When triclinic MgCaP2Te3Se3 (space group P1, triclinic) is calculated with HSE06+D3, the volume is 29.2 Å³/atom.
When trigonal Al3Cu4PtNi2 (space group P3m1, trigonal) is calculated with r2SCAN, the volume is 13.8 Å³/atom.